otherwise adsorbate-free GaP(110), reaction AsH3(g) + Cl* → AsH2* + HCl(g) (exchange with a surface group; the molecule's H atom bonds to the surface group's Cl atom, and the rest of the molecule stays on the surface) at a surface Ga atom, a neighbouring P bears H, 1.25 nm² cell by r²SCAN+rVV10 (remark: its k-points omit Γ, so the gap may be too wide) => lowest unoccupied eigenvalue of the final-state slab (E_vac = 0, any gas-phase product removed) -3.98 eV